Simulation summary

| Crystal | Space group | Case | Functional | Remark | Result |
|---|---|---|---|---|---|
| rhombohedral Cl6 K2 Na1 Sb1 | R3 | neutral antimony-on-chlorine antisite defect (Sb_{Cl}) (site 1 of 2), 30-atom simulation cell, with respect to the elemental phases | PET-OMat-S (machine-learned potential) | - | E_form 3.51 eV |
| FeSO4F | C2/c | Cd substituting for Fe, 1 in 4 | PBEsol | not the ground state | total magnetization of the cell 14 Bohr magnetons; maximum atom-resolved spin moment 3.792 Bohr magnetons |